Calculated properties

Compound; Symmetry; System; Theory; Result
W₂Mo₂GeSi₇; P4mm; neutral tungsten vacancy (VW) (next to 4 Ge and 6 Si), 48 atoms per supercell; r²SCAN+SOC; N(E) within ~0.4 eV of EF 0.168 states/eV per atom
FeCoNiAl intermetallic; F4̄3m; -; DFT-PBEsol; "N(E) within ~0.4 eV of EF 0.962 states/eV per atom; spin polarization near the Fermi level -58.04 %; largest single-site spin moment (m_max) 2.724 μB"